crystal & symmetry & method & remark & mean electron mass [m_e] \\
\hline
orthorhombic Cs2Ag2SiC3 & Pmm2 & PBEsol+D3(BJ) & doubtful: it relaxed to a cell whose proportions differ from the given one's by over 8% & 0.60 \\